First-principles data

rev-vdW-DF2//r²SCAN+rVV10 predicts that initially bare Ir(111), after adsorbing 15.7 Br per nm² (0.76 nm² cell) (remark: a rebuilt layer, which a real surface needn't reach; r2SCAN+rVV10 missed its lab check on level shifts) has an electronic work function of 6.48 eV and a Φ(modified) − Φ(unmodified) of 0.71 eV. rev-vdW-DF2 predicts that CH$_3$(ads) on CoSi(100), mixed Co–Si termination (1.17 nm² cell) has a work function at an adsorbate density of 0.9 nm⁻² of 4.56 eV, an average Bader charge per adsorbate at a coverage of 0.9 nm⁻² of -0.63 e, a work function at an adsorbate density of 3.4 nm⁻² of 4.15 eV, an average Bader charge per adsorbate at a coverage of 3.4 nm⁻² of -0.65 e, a work function at an adsorbate density of 5.1 nm⁻² of 3.96 eV and an average Bader charge per adsorbate at a coverage of 5.1 nm⁻² of -0.66 e. r²SCAN+rVV10 gives one indium atom on an unsupported, defect-free monolayer of 1T-TiS$_2$ (where it lands, in a periodic sheet of 48 atoms) a WF, atom side of 5.17 eV. PBEsol on rescaled r²SCAN geometries predicts that a free-standing [111] nanowire (d = 0.75 nm) of cubic Nb (niobium) (space group No. 229) (7 atoms per repeat) (remark: this method missed its lab check on elements' work functions) has a workfunction ϕ of 3.79 eV. rev-vdW-DF2 gives N(CH$_3$)$_2$(ads) on NiAl(110), mixed Al–Ni termination (0.94 nm² cell) (remark: the surface itself rearranges; at best metastable in rev-vdW-DF2; a forced packing, past saturation) a work function at an adsorbate density of 7.5 nm⁻² of 3.54 eV and an average Bader charge per adsorbate at a coverage of 7.5 nm⁻² of -0.77 e. r²SCAN+rVV10 gives a pseudomorphic Ag film on Pt(100) (3 monolayers) an electronic work function (EWF) of 4.34 eV, a shortest distance between the first layer and substrate Pt atoms of 2.86 Å, a first-layer Bader charge per atom of 0.13 e, a layer-resolved Hirshfeld spin moment per atom of the top layer, absolute value of 0.00 μ_B and a surface-layer d-band centre with respect to the Fermi level of -4.42 eV. RPBE on rescaled r²SCAN geometries predicts that a freestanding 1.13-nm-thick (112)-oriented thin film of tetragonal NbAs (niobium arsenide) (space group No. 109) (10 atomic layers, unlike faces with the top one Nb-terminated) (remark: this method missed its lab check on elements' work functions) has an average work function of the top and bottom surfaces of 3.98 eV. RPBE//r²SCAN+rVV10 gives F/Mo(110) with 4.8 F atoms nm⁻² adsorbed on the originally clean surface (0.84 nm² cell) (remark: r2SCAN+rVV10 missed its lab check on level shifts) an electronic work function of 4.47 eV and a Φ(modified) − Φ(unmodified) of 0.09 eV.